DFT results

IrPdCuGa [F-43m], at 5 GPa
functional: r2SCAN
lattice constant a: 5.950 Å
density: 13.62 g/cm³
mean distance to the nearest neighbour: 2.576 Å
shortest distance from Ga to its first shell of neighbours: 2.576 Å
longest distance from Ga to its first shell of neighbours: 2.576 Å
change in volume: -2.187 %

orthorhombic In1 Ti3 [Fmmm]
functional: r2SCAN
lattice constant a: 5.726 Å
lattice constant b: 5.729 Å
lattice constant c: 8.780 Å
density: 5.960 g/cm³
mean distance to the nearest neighbour: 2.863 Å
mean distance from Ti to its 12 nearest neighbours: 2.945 Å

hexagonal Ag4 Au1 In3 [P-6m2]
functional: r2SCAN
lattice constant a: 3.073 Å
lattice constant c: 19.86 Å
density: 9.948 g/cm³
mean distance to the nearest neighbour: 2.927 Å

tetragonal Fe3 Ni1 Zr8 [P422]
functional: PBEsol
lattice constant a: 6.223 Å
lattice constant c: 5.573 Å
density: 7.356 g/cm³
mean distance to the nearest neighbour: 2.665 Å